DFT-PBEsol predicts that Hf_Pd in trigonal In₃Pd₂ in #164 (1/12 substitution) has an electronic density of states near the Fermi level (within about 0.4 eV) of 0.352 states/eV per atom.

DFT (r2SCAN) gives Ag_Au in orthorhombic Sn₂AuLi₂ in #70 (1/6 substitution) a cell length a of 6.446 angstrom, a lattice parameter b of 6.476 angstrom, a c-axis length of 19.92 angstrom, an average distance from the impurity site to the 8 nearest atoms of 2.756 angstrom and a relative variation of the volume per atom of 0.188 %.

DFT (r2SCAN) predicts that the (110) face of orthorhombic YGe₃ in #63 (3.9 Å thick film) has an electronic density of states near the Fermi level (within about 0.2 eV) of 0.448 states/eV per atom.

DFT (r2SCAN) gives the (110) face of tetragonal Al₄NiIrRu₄ in #99 (8.3 Å thick film) an electronic density of states near the Fermi level (within about 0.2 eV) of 0.917 states/eV per atom.

DFT (r2SCAN) predicts that rhombohedral lanthanum ferrite has a cell length a of 5.611 angstrom and a c-axis length of 13.44 angstrom.

LDA+U gives tetragonal CrLi₂F₆ in #136 a largest atomic spin magnetic moment of 1.931 Bohr magnetons.

DFT (r2SCAN) gives V_Mn⁰ (next to 12 Mn) in cubic FeMn₇ in #225 (cell size N_atoms = 32) an electronic density of states near the Fermi level (within about 0.4 eV) of 0.790 states/eV per atom, a spin polarization near E_F of -58.33 % and a largest atomic spin magnetic moment of 3.932 Bohr magnetons.

Stillinger-Weber (force field) predicts that orthorhombic Hg₃Cd₂Te₅ in #44 has a V/N of 33.8 Å³ per atom.

DFT (LDA) predicts that triclinic Nb₆Fe₆SO₂₃ in #1 (remark: not the ground state) has a largest atomic spin magnetic moment of 3.839 Bohr magnetons.

PET-MAD-S 1.6 (machine-learned potential) predicts that V_Pd⁰ (12-fold site) in tetragonal SnPd₅Ge in #123 (relative to the pure elements, supercell of 28 atoms) has an E_form of 1.04 eV.

DFT (LDA) predicts that the (101̄0) face of trigonal Zr₆CO₂ in #162 (9.7 Å thick film) has an electronic density of states near the Fermi level (within about 0.2 eV) of 0.889 states/eV per atom.

DFT (r2SCAN) predicts that Ge_Sb in cubic AgSrBaSb in #216 (1/8 substitution) has a cell length a of 8.105 angstrom, an average distance from the impurity site to the 8 nearest atoms of 3.442 angstrom and a relative variation of the volume per atom of -1.310 %.

BEEF-vdW predicts that a two-dimensional structure of monoclinic CuC₄N₂H₄Cl₂ in #12 (1-layer) has an E_vac − E_CBM of 5.22 eV.

DFT (r2SCAN) predicts that V_Ga⁰ in tetragonal Ga₂ZnHf in #123 (relative to the pure elements, supercell of 32 atoms) has an E_form of 1.03 eV.

DFT-PBEsol gives tetragonal Sn₂InZr in #123 an electronic density of states near the Fermi level (within about 0.2 eV) of 0.526 states/eV per atom, an average electron speed at the Fermi level of 5.479 10⁵ m/s, an isotropic shear modulus μ (Hill approximation) of 33.37 GPa, a Young's modulus (Voigt–Reuss–Hill average) of 87.88 GPa, a single-crystal elastic constant C11 of 110.7 GPa and a single-crystal elastic constant C12 of 69.24 GPa.

r2SCAN+rVV10 predicts that Ag_Y⁰ (site 2 of 2) in tetragonal AgPd₁₂Y₃ in #123 (relative to the pure elements, supercell of 32 atoms) has an E_form of 3.50 eV.